Calculated properties

Crystal  Symmetry  System  Theory  Remark  Effective mass of electrons [m0]
rosiaite-type CaSb2O6  -  -4.5% biaxial strain in the (0001) plane, other dimensions held  mBJ  -  0.59
RbYIn2I6  R3  -  GGA-PBEsol  doubtful  1.76
CsKRbIrH6  F-43m  -  GGA-PBEsol  -  0.62
Cd4STe3  No. 25  -  r2SCAN+D3(BJ)-ATM  -  0.10
LaMoN3  No. 63  -  r²SCAN  -  1.16
BaO3  Aea2  -  HLE16  doubtful  2.66
Cd2ScBiO6  No. 146  -  r²SCAN  -  0.29
Zn5S2Se2Te  No. 44  -  r²SCAN  -  0.15
ZnAl2SnO6  No. 146  -  GGA-PBEsol  -  0.32
Sc2CdO4  No. 160  -  vdW-DF-cx+U  -  0.46
Bi6O8S  No. 148  -  r²SCAN  -  0.49
GaNbO4  No. 30  -  r2SCAN+rVV10  doubtful  2.85
Sn3Pt2S8Se2  No. 156  -  r2SCAN+rVV10+SOC  -  0.49
Li2Ca4PNSe2  No. 139  -  SCAN+rVV10  -  0.31
BaAl2Se4  No. 97  -  TASK  -  0.43
Sr2SeH2  No. 139  -  r2SCAN-L  -  0.46